DFT results

| Formula | Space group | Case | Functional | Computed VBM–CBM gap [eV] |
|---|---|---|---|---|
| B4CO4 | - | (110) film, about 12 Å thick (on the ordered crystal's own axes), with S for the outermost O | HSE06 | 3.23 |
| SrAu2Ge2 | P4/nmm | (110) surface plane, 4.4 Å slab | r2SCAN+SOC | 0.00 |